Formula	Space group	System	Method	Remark	Result
AuAg3	C2/m	(010) slab, film thickness 5.7 Å	HSE06	doubtful	E_vac − EF 4.1 eV
Rh2NiSn	Fm-3m	(110) slab, film thickness 4.3 Å	HSE06	-	DOS near EF (about ±0.2 eV) 0.261 states/eV per atom; electron spin polarization in an energy window around EF 4.65 %; maximum spin magnetic moment on a single atom 1.435 μ_B
Au4Cu4In	I4/m	-	PBEsol	-	DOS near EF (about ±0.2 eV) 0.262 states/eV per atom
Ga3Al5As7Sb	Cm	neutral Al vacancy (site 2 of 5), relative to the pure elements, supercell of 32 atoms	r²SCAN+D3(BJ)	doubtful: it includes the strain energy of another functional's geometry	E_form 3.8 eV
InGaTe	P3m1	(11-20) slab, film thickness 10.4 Å	MACE-MPA-0 (machine-learned potential)	-	surface energy per unit area 0.3 J/m²
MgLa14Bi	P4/mmm	neutral La vacancy (site 2 of 5), relative to the pure elements, supercell of 32 atoms	r2SCAN	-	E_form 1.4 eV
NiPtAl4	P4/mmm	-	N12-SX	-	calculated energy gap 0.0 eV
Ni2AgCuAl6	P3m1	neutral Al vacancy (next to 1 Ag, 6 Al and 4 Ni), relative to the pure elements, supercell of 40 atoms	LDA	doubtful: it includes the strain energy of another functional's geometry	E_form 2.2 eV
TaMo3Se4Te4	P1	neutral Se vacancy (site 2 of 4), 24-atom cell	optB88-vdW	-	DOS near EF (about ±0.4 eV) 0.180 states/eV per atom
Pd2Au5Ag	Pbam	-	AM05	-	DOS near EF (about ±0.4 eV) 0.379 states/eV per atom
ZnTe	F-43m	Na substituting for Zn, 1 in 16	PBEsol	-	a-axis lattice constant 6.101 Å; average distance from the dopant site to its 4 nearest neighbors 2.873 Å; relative change in volume per atom 1.762 %
ordered Ba0.5Ca0.5	P4/nmm	(100) slab, film thickness 14.0 Å	LDA	-	DOS near EF (about ±0.2 eV) 1.438 states/eV per atom
Mo3Al8	C2/m	Au substituting for Al (site 4 of 4), 1 in 24	HSE06	-	DOS near EF (about ±0.4 eV) 0.184 states/eV per atom
MoSi2-type Ti2Pd	-	W substituting for Pd, substitution level 1/9	PBEsol	-	DOS near EF (about ±0.4 eV) 0.830 states/eV per atom
CaLa2Zn	Immm	(001) surface, 6.1 Å film	HSEsol+SOC	-	E_vac − EF 2.7 eV
Ba3PAs	Cmmm	Sn substituting for As (4-fold site), substitution level 1/6	PET-OMat-S (machine-learned potential)	-	ΔE_sub 1.4 eV
Sc2In3AlN6	Pmm2	neutral antisite Sc on the In sublattice (site 3 of 3), simulation box of 48 atoms	SCAN+rVV10	-	calculated largest Eg near the Fermi energy 1.483 eV; calculated E_gap (HOMO-LUMO) 1.483 eV
WNi2	-	(110) surface slab, thickness ≈ 11 Å, indexed as {111} in the underlying cubic cell, Co substituted for the outermost Ni	HSE06	doubtful	E_vac − EF 5.0 eV
Pd2PtSn2	Cmc21	-	r2SCAN	-	calculated energy gap 0.0 eV
Hf2ZrTiSe8	C2/m	In substituting for Hf, substitution level 1/8	rVV10	-	ΔE_sub 3.2 eV
Ti2RuAu	P4/mmm	(110) slab, film thickness 10.7 Å	HSE06	-	calculated energy gap 0.0 eV
RhPtNi2	I-4m2	(100) slab, film thickness 7.3 Å	TASK	-	E_vac − EF 4.7 eV
CuC4N2H4Cl2	-	neutral Cl vacancy in a sheet, 26-atom cell	WC	doubtful	ionization potential 4.1 eV
Sr2Pt2Sn	C2/c	(100) slab, film thickness 9.8 Å	PBEsol	doubtful	DOS near EF (about ±0.2 eV) 0.387 states/eV per atom